Compound & System & Method & Remark & Zinc-67 quadrupolar coupling C_Q [MHz] & EFG asymmetry parameter η \\
\hline
amorphous InGaZnO$_4$ with a low mass density of 5.53 g cm⁻³ & Zn atom (bonded to 4 O at 1.91 to 2.03 Å), pristine structure from quench run 7 & r2SCAN & such values missed their lab check; a learned potential made the glass; the sign means little, as η is near 1 & -21.7 & 1 \\